Compound & System & Functional & Remark & Result \\
\hline
gaseous RhMeF2 & name: difluoro(methyl)rhodium & ωB97X-D3(BJ) & - & distance between the rhodium and carbon atoms 2.000 angstrom; center–ligand internuclear distance R(Rh–F) 1.850 angstrom; minimum bond angle θ(C–Rh–F) 91 °; largest C–Rh–F bond angle 98 °; θ_F-Rh-F 171 ° \\
bare MgO(100) surface & surface O atom (bonded to 4 Mg, and to Si of the adsorbate; 0.6 Å above the adsorbate-free surface's top heavy atom) beside intact adsorbed Si2Cl6, adsorption density 0.71 nm⁻² & r²SCAN on r²SCAN+rVV10 geometries & a bond of the surface opens & ground-state q_Bader(O) -1.67 e; q_Bader(O) with the core hole (hole charge included) -0.98 e \\
Cl in place of one W atom 4.4 Å below the W(110) surface & - & RPBE on rescaled rev-vdW-DF2 geometries & the same calculation in rev-vdW-DF2 missed its lab check on pure metals & substitution energy of Cl for W (Cl referenced to gas-phase HCl minus ½ H2, W to solid W) 5.49 eV \\
loss of one Cl atom from adsorbed SiCl3I to the surface, forming SiCl2I* and Cl*, on Si-terminated NiSi2(111) & - & RPBE//rev-vdW-DF2 & not checked against measurements & ΔEr (each adsorbed species calculated separately) -0.89 eV \\
splitting of chemisorbed CH2CHC into adsorbed CHCHC and a hydrogen adatom on Si-terminated MoSi2(112) with the tetragonal structure & - & harmonic transition-state theory on optB88-vdW//rev-vdW-DF2 & the same calculation in rev-vdW-DF2 missed its lab check on barriers & log10 of the forward rate coefficient in s⁻¹ at 200 °C -1.4; log10 of the forward rate coefficient in s⁻¹ at 300 °C 1.2; log10 of the forward rate coefficient in s⁻¹ at 400 °C 3.0; log₁₀(k_−1/s⁻¹), reverse step, per site with θ = 1 for each reacting adsorbate, T = 300 °C 0.5 \\
Si(001)-2x1:Cl & reaction P(SiH3)3(g) + Cl* → P(SiH3)2* + SiH3Cl(g) (exchange with a surface group; the two bonds swap partners) at a surface Ge atom next to Ge, in-plane supercell area 2.36 nm² & ωB97M-V//r²SCAN+rVV10 with a CCSD(T) cluster correction & not checked against measurements; includes a rearrangement after desorption & energetic span of the reaction path, desorption included (largest rise from any state to a later one) 0.87 eV \\
hydrogen interstitial near the interface between monoclinic HfO2(001) and amorphous SiO2 & amorphous SiO2 layer, 6.3 Å away from interface 1, bonded to 1 oxygen when the charge is +1 and to 1 silicon when it is -1 & TASK & one site in one model; its depth differs with its charge; the same calculation in HSE06 missed its lab check & effective correlation energy U_eff at charge state 0 -1.39 eV \\
Mo(CH3)Cl(ads) → Mo(CH3)(ads) + Cl(ads) on the Mo(110) surface & - & rev-vdW-DF2 & this method puts whole depositions too far uphill & ΔEr (each adsorbed species calculated separately) 0.26 eV \\